[r²SCAN] amorphous InGaZnO4 of low density (5.24 g/cm³), Ga atom (bonded to 4 O; 3.21 Å from the defect) at an O vacancy holding two H (charge +2; as one H on metal and a hydroxyl; the missing O was bonded to 2 Ga and 2 Zn; nearest metals Ga at 1.8 Å, Ga at 1.9 Å, Zn at 2.6 Å, Zn at 3.4 Å and Zn at 3.6 Å) (remark: not checked against measurements; a learned potential made the glass; includes a lasting rearrangement of the glass; without the cell's charged background, about 0.2 eV higher per unit of positive charge; with the core hole its sign may differ): initial-state contribution to the Ga 1s binding energy shift from the average over Ga atoms in the defect-free film = 0.09 eV, initial-state contribution to the Ga 1s binding energy shift, referenced to the same atom with no defect present = 0.02 eV